Simulation summary

## In2O3 in the amorphous state, O atom (neighbours In at 2.07 Å (which has 5 O), In at 2.08 Å (6 O), In at 2.09 Å (5 O)), sample 2, generated by quenching, no defect introduced
LAK ΔSCF on r2SCAN geometries results
remark: not checked against measurements; a learned potential made the glass
core-level O 1s binding-energy shift (relative to its element's mean in the defect-free film): -0.54 eV

## O3(ads) → O2(ads) + O(ads) on Ir(111) at an O precoverage of 9.7 nm⁻², 1.03 nm² of surface per periodic cell
RPBE//rev-vdW-DF2 results
remark: not checked against measurements; the layer rearranges into a higher form than its reference, and a lower one may exist; it may split as it lands; the search may have missed a lower arrangement of the layer
reaction energy (each species adsorbed separately): -0.82 eV

## gas-phase reaction ZrCp2Cl2 + NH3 → ZrCp2Cl(NH2) + HCl
PBE0-D3(BJ) results
remark: not checked against measurements
reaction enthalpy at 298 K: 100.3 kJ/mol
reaction entropy at 298 K and 1 bar: 2 J/(mol K)

## ZnO (P63mc) with F on 1.39% of the O sites (5.9×10²⁰ cm⁻³), periodic array of neutral dopants, at the undoped r2SCAN lattice, no spin-orbit coupling
r2SCAN results
remark: not checked against measurements
dopant scattering potential for electrons (rms matrix element times cell volume, between states 0.40 Å⁻¹ apart and 0.54 eV from the band edge): 67 eV Å³

## third saddle point on the path by which H2SO4 cleaves the Si–N bond of the silicon nitride model compound Si(NHSiH3)3-NH2 in water, 3 further explicit waters, etchant at 1 mol/L, its parts already together, associative path; at this point: Si-N breaks
ωB97M-V/SMD//B3LYP-D4 results
Si-N Wiberg bond order (bond to the leaving group): 0.05
intrinsic atomic orbital charge on the central Si: 1.78 e
intrinsic atomic orbital charge on the leaving N: -0.87 e

## zinc-blende SiGe, substitutional B on the Ge site paired with a Si-site vacancy, an ordered alloy, charge -1, spin 1, about C3v symmetry, nucleus: Si with 4 Ge at 2.40 to 2.42 Å, 2.42 Å from the atom with the most spin, mean of 3 alike
PBEsol on HSE06 geometries results
remark: the ground state is unsure; the isotropic part lacks core polarization
isotropic ²⁹Si hyperfine coupling a: -4.81 MHz
axial ²⁹Si hyperfine coupling b (A∥ = a + 2b): -0.94 MHz

## monoclinic hafnium oxide, O-site vacancy, charge -2, spin 1, on the O site with 4 Hf at a mean 2.20 Å, about C1 symmetry, nucleus: O with 3 Hf at 2.02 to 2.12 Å, 3.81 Å from the atom with the most spin
HSE06 results
remark: the ground state is unsure
net p spin on the atom (in its PAW sphere): 0.008 electrons

## gaseous SnCl3(NHMe), name: trichloro(methylamido)tin
r2SCAN-D4//ωB97X-D3(BJ) results
remark: not checked against measurements
vertical ionization energy: 9.44 eV
vertical electron affinity: 0.65 eV
adiabatic electron affinity: 2.16 eV
anion vertical detachment energy: 3.42 eV